Computed values

r2SCAN meta-GGA gives a Ga atom (with a share of the trapped electrons; neighbours O at 1.85, 1.89 and 2.01 Å; nearest metal Ga at 2.41 Å; 2.44 Å from the defect) at interstitial H (charge -1; as a hydroxyl; nearest metals Ga at 2.4 Å, Ga at 2.5 Å, Ga at 2.6 Å, Ga at 3.1 Å and Ga at 3.2 Å) in non-crystalline Ga-Zn oxide of metal composition Ga:Zn = 5:1 (remark: a learned potential made the glass; metals trap two of the electrons; includes a lasting rearrangement of the glass) a gain of s electrons in the atom's sphere (relative to the same atom without the defect) of 0.15.

RPBE gives GeTe (space group R3m, #160) (polar rhombohedral structure, in biaxial tension in (0001), equal strains in the plane, free along its normal) a mean in-plane true stress (at 0.8% biaxial strain) of 0.60 GPa and a mean in-plane true stress (at 2% biaxial strain) of 1.44 GPa.

DD-r²SCAN predicts that Se on C's site in C (space group Fd-3m) (net spin 1 μB at charge +1 and 0 μB at charge 0) has a mass-weighted displacement ΔQ between the charge states (+1/0) of 1.14 amu^½ Å and a largest displacement of an atom between the charge states (+1/0) of 0.11 Å.

r2SCAN meta-GGA predicts that an O atom (bonded to 2 Ga; to 3 Ga without the defect; 2.61 Å from the defect) at interstitial H (charge +1; as a hydroxyl; nearest metals Ga at 2.4 Å, Ga at 2.4 Å, Ga at 2.6 Å, Ga at 2.9 Å and Ga at 2.9 Å) in non-crystalline Ga-Zn oxide of metal composition Ga:Zn = 2:1 (remark: not checked against measurements; a learned potential made the glass; includes a lasting rearrangement of the glass; without the cell's charged background, about 0.2 eV higher per unit of positive charge; with the core hole its sign may differ) has an initial-state O 1s binding-energy shift (relative to its element's mean in the defect-free film) of -0.75 eV and an initial-state O 1s binding-energy shift (relative to the same atom without the defect) of -0.96 eV.

rev-vdW-DF2 gives H<sub>2</sub>O on Mo(321) precovered with 1.2 ethylbenzene molecules per nm² (1.67 nm² cell, PhEt: ethylbenzene) (remark: this method missed its lab check on clean surfaces) an adsorption energy (negative if bound) of -0.83 eV.

r²SCAN on r²SCAN+rVV10 geometries predicts that a surface O atom (bonded to Si, and to Sb of the adsorbate; 0.4 Å below the adsorbate-free surface's top heavy atom) beside the adsorbed product of the step O-Sb(NMe2)2* + H2S → O-Sb(NMe2)(SH)* + HNMe2 (earlier: Sb(NMe2)3 binds at O-H and loses NMe2 as HNMe2) on (101) surface of α-cristobalite SiO<sub>2</sub> with a single-silanol density of 4.9 nm⁻² (θ = 0.61 nm⁻²) (remark: the product may have lower forms; less sure, as electrons probably drifted into a level that the hole pulls down) has a Bader charge of O (with the core hole, counting its charge) of -0.86 e.

rev-vdW-DF2//r²SCAN+rVV10 gives the etch step (*Ge)2(*SiF)GeF + F2(g) → (*Ge)(*SiF)GeF2 + *GeF (F2 breaking the Ge-Ge back bond) on Si<sub>0.5</sub>Ge<sub>0.5</sub>(100)(2×1) with one F per dimer atom (cell area 1.22 nm²) (remark: not checked against measurements; one random arrangement of the alloy) an adsorption energy before reaction (negative if bound) of -0.19 eV.

r2SCAN meta-GGA predicts that an O atom (bonded to 3 Ga; 2.87 Å from the defect) at interstitial H (charge -1; as H on metal; nearest metals Ga at 1.6 Å, In at 2.3 Å, Ga at 3.0 Å, In at 3.1 Å and Ga at 3.2 Å) in non-crystalline In-Ga oxide of metal composition In:Ga = 1:5 (remark: such values missed their lab check; a learned potential made the glass; usually not the lowest form at this charge) has a quadrupole coupling C_Q of ¹⁷O of 5.02 MHz and a field-gradient asymmetry η of 0.64.